Simulation summary

[DFT-LDA] tetragonal SrRhPF (P4/nmm, #129), substitutional Ga impurity at the Rh site, 1 in every 8 substituted: N(E) within ~0.4 eV of EF = 0.361 states/eV per atom
[r2SCAN+rVV10] tetragonal MnAgIn2Se4 (I-42m, #121), substitutional Sb impurity at the Se site, 1 in every 16 substituted: N(E) within ~0.4 eV of EF = 0.263 states/eV per atom, spin polarization around the Fermi energy = -30.01 %, total spin moment ms of the cell = 18.87 Bohr magnetons, maximum local spin moment = 4.394 Bohr magnetons
[r2SCAN meta-GGA] tetragonal Mg2Au9Ag (P4/mmm, #123), substitutional Cd impurity at the Mg site, 1 in every 4 substituted: N(E) within ~0.4 eV of EF = 0.273 states/eV per atom
[DFT (PBEsol)] trigonal PtPbAsO6 (P312, #149), neutral interstitial Pb, 27 atoms per supercell: N(E) within ~0.4 eV of EF = 0.243 states/eV per atom
[DFT-LDA] C11b Ti2Pd, substitutional In impurity at the Ti site, 1 in every 18 substituted: N(E) within ~0.4 eV of EF = 0.881 states/eV per atom
[DFT-LDA] rhombohedral Co3NiAs3S5 (R3, #146), substitutional Cr impurity at the Co site, 1 in every 6 substituted: N(E) within ~0.4 eV of EF = 0.440 states/eV per atom
[HSE06 hybrid DFT] monoclinic EuCa2SnPb3 (C2/c, #15): N(E) within ~0.4 eV of EF = 0.387 states/eV per atom, spin polarization around the Fermi energy = 4.99 %, maximum local spin moment = 7.033 Bohr magnetons
[SOGGA] rhombohedral Ca4Au3Bi (R-3m, #166): N(E) within ~0.4 eV of EF = 0.501 states/eV per atom
[HSE06 hybrid DFT] hexagonal Hf5Ge3 (P63/mcm, #193), substitutional Ti impurity at the Hf site (8-fold site), 5% Ti-doped: N(E) within ~0.4 eV of EF = 0.374 states/eV per atom
[HISS] cubic Cu7Al (Fm-3m, #225): N(E) within ~0.4 eV of EF = 0.200 states/eV per atom
[DFT (PBEsol)] Nb2Pt (P4/nmm): N(E) within ~0.4 eV of EF = 0.837 states/eV per atom
[TM] orthorhombic TaAg5Pt3 (Imm2, #44): N(E) within ~0.4 eV of EF = 0.482 states/eV per atom